## A-La2O3, Zr dopant on a La site adjacent to an O self-interstitial (Zr_La–O_i), charge -1, C3 but nearly C3v symmetry
HSE06 at r²SCAN's lattice results
d(O–Zr) at the defect: 1.924 Å

## ZrO2(-111) (monoclinic, hydroxylated, bridging OH at 4.5 nm⁻²), surface O atom (bonded to Zr, and to Mo of the adsorbate; 0.8 Å above the adsorbate-free surface's top heavy atom) beside the adsorbed product of the step O-H* + MoO2Cl2 → O-MoO2Cl* + HCl, coverage 0.75 per nm²
r²SCAN+rVV10 results
remark: the product may have lower forms
oxygen–zirconium bond length: 2.21 Å
O–Mo bond length to the adsorbate: 1.78 Å